Computed values

crystal; system; functional; remark; result
otherwise uncovered silicon (001) surface with 2×1 periodicity; "reaction SiH2Cl* → SiH2* + Cl* (decomposition of an adsorbed fragment; the group's Cl moves to a surface Si atom that is three or more bonds from its site, and its Si atom bonds to a surface Si atom that is two bonds from its site) at the two atoms of one dimer (Si-SiH2Cl and Si-Cl), A = 2.36 nm² per surface cell"; HSE06-D3(BJ)//r2SCAN+rVV10; "r2SCAN+rVV10 missed its lab check on barriers; a state with two lone dangling bonds may have a lower, spin-polarized form"; "activation energy 0.65 eV; ΔE‡_rev 1.21 eV"
hydroxylated (101) face of α-cristobalite (SiO₂) bearing 4.9 Q³ silanols per nm²; "etch step (*O)TiF3 + HF(g) → *OH + TiF4(g) (HF breaking the last Ti-O back bond; once the site has reacted with 2 HF; Ti in place of the reacting Si atom; the site also has a dative bond to *OH), simulation cell of 1.63 nm²"; HSE06-D3(BJ)//r2SCAN+rVV10 with a ωB97M-V cluster correction; "r2SCAN+rVV10 missed its lab check on barriers; a higher saddle may lie on the way"; "E_act (adsorbed reactants → TS) 1.03 eV; TS energy relative to isolated reactants 0.52 eV; transition-state energy relative to the adsorbed products 0.64 eV"
clean Si(001)-(2×1); reaction AsH2C(CH3)3(g) → AsHC(CH3)3* + H* (dissociative adsorption) at neighbouring atoms of two dimers in one row (bare Ge and bare Ge), A = 2.36 nm² per surface cell; RPBE//r2SCAN+rVV10; "r2SCAN+rVV10 missed its lab check on barriers; the path was followed in a higher electronic state"; "barrier height referenced to the adsorbed state 0.80 eV; E_TS relative to separated reactants 0.33 eV; ΔE‡_rev 0.83 eV"
amorphous Si₃N₄, surface groups: 4.3 NH₂/nm² + 4.3 NH/nm²; "reaction ethanedithiol → C2H5S2* + H* (by S-H scission, opening one of the surface's Si-N bonds; ethanedithiol = 1,2-ethanedithiol), A = 1.16 nm² per cell"; ωB97M-V//r2SCAN+rVV10; "r2SCAN+rVV10 missed its lab check on barriers; a lower path may exist; its edge-sharing tetrahedra may be unusually reactive; one patch of a glass that a learned potential made; the slab has a lower form"; "surface reaction barrier starting from the adsorbed state 0.77 eV; E_TS relative to the separated reactants -0.04 eV"
clean monoclinic HfO₂(1̄11) surface; ligand transfer O* + SOCl2 → O-SOCl* + Cl*, which hands Cl to a top Hf atom (originally bonded to 6 O), surface area of 1.31 nm² per cell; rev-vdW-DF2//r2SCAN+rVV10; "not checked against measurements; a higher saddle may lie on the way; the ligand ends on another atom; the saddle covers only a later part of the step"; "E(TS) − E(adsorbed state) 0.09 eV; transition state energy with respect to the separated reactants -0.94 eV; overall activation barrier (maximum energy increase from any state to a subsequent one) 0.09 eV"
Ge(110)-H surface; "reaction GeH4(g) + H* → GeH3* + H2(g) (exchange with a surface group; the molecule's Ge atom gives one of its own H atoms to the leaving group, and takes the surface's) at a surface Ge atom, A = 1.36 nm² per surface cell"; rev-vdW-DF2//r2SCAN+rVV10; "not checked against measurements; the saddle covers only part of the step"; "barrier height referenced to the adsorbed state 1.92 eV; E_TS relative to separated reactants 1.78 eV; barrier for the back reaction of the adsorbed products 2.23 eV; effective energy barrier including the desorption step (largest climb from any state to any later state) 1.92 eV"